DFT results

Crystal  Symmetry  System  Functional  Remark  Phonon frequency (below which 50% of the heat is carried) [THz]  Phonon mean free path (below which 50% of the heat is carried) [nm]
sapphire (aluminum(III) oxide)  -  Sn-on-Al substitution (Sn(Al)), q = +1, defect density 1×10²⁰ cm⁻³, RTA at 300 K, without phonon-carrier scattering  HSE06 (partly with r2SCAN force constants) + T-matrix and Boltzmann transport  the same calculation in r2SCAN missed its lab check on dopants that give free carriers; the defect's scattering is probably a little low  4.2  39
zinc-blende GaAs  F-43m  interstitial P, charge +1, no free-carrier scattering, 1e20 defects/cm³, 300 K, relaxation-time approximation  r2SCAN + T-matrix and Boltzmann transport  this method missed its lab check on dopants that give free carriers; the defect's scattering is probably a little low  2.1  66
3C-carborundum  No. 216  Ge-on-C substitution (Ge(C)), charge state 0, defect concentration 1×10²⁰ cm⁻³, T = 300 K, within the RTA  r2SCAN + T-matrix and Boltzmann transport  this method missed its lab check; may not be converged in the phonon mesh  2.1  2400
gallium mononitride  -  B-on-N substitution (B(N)), q = +4, B relaxed off-site to a vacancy–interstitial-like geometry, no electron–phonon scattering, defect density 1e20 cm⁻³, T = 300 K, relaxation time approximation  HSE06 (partly with r2SCAN force constants) + T-matrix and Boltzmann transport  the same calculation in r2SCAN missed its lab check on dopants that give free carriers; the defect's scattering is probably a little low; from a small supercell, whose images affect the defect strongly; the force constants are rough  1.4  1700
zinc monoxide  -  P-on-Zn substitution (P(Zn)), q = +3, defect density 1×10²⁰ cm⁻³, RTA at 300 K, without phonon-carrier scattering  PBEsol (partly with r2SCAN force constants) + T-matrix and Boltzmann transport  the same calculation in r2SCAN missed its lab check on dopants that give free carriers; the defect's scattering is probably a little low  1.4  180
c-boron nitride  -  Al-on-B substitution (Al(B)), charge state 0, defect concentration 1×10²⁰ cm⁻³, T = 300 K, within the RTA  PBEsol (partly with r2SCAN force constants) + T-matrix and Boltzmann transport  the same calculation in r2SCAN missed its lab check  7.0  420
beta-trisilicon tetranitride  -  vacancy on the Si sublattice, q = -4, defect density 1×10²⁰ cm⁻³, RTA at 300 K, without phonon-carrier scattering  HSE06 (partly with r2SCAN force constants) + T-matrix and Boltzmann transport  the same calculation in r2SCAN missed its lab check on dopants that give free carriers; the defect's scattering is probably a little low; this method makes the pure crystal's conductivity far too high; a lower structure may have been missed; this charge state may not be the stable one  2.7  410
IGZO  No. 160  Ge-on-Zn substitution (Ge(Zn)), modeled as ordered, q = +2 defects at 1E20/cm³, 300 K, single-mode relaxation-time approximation, no phonon scattering by electrons or holes  HSE06 (partly with r2SCAN force constants) + T-matrix and Boltzmann transport  the same calculation in r2SCAN missed its lab check on dopants that give free carriers; the defect's scattering is probably a little low; the real, disordered material conducts heat much less well  1.5  210